DD-RSH-CAM gives a substitutional F impurity at the Se site (F_Se) in ordered CdSe0.25S0.75 (R3m, no. 160) (remark: further charges may be stable) a transition level above valence band (+1/-1) of 2.19 eV and a transition level below conduction band (+1/-1) of 0.03 eV.
r²SCAN with HSE06 band edges predicts that Mg on La's site in La2O2Se (P-3m1) (in the growth that favours it most) (remark: further charges may be stable) has a formation energy with Fermi level in mid gap of 1.61 eV.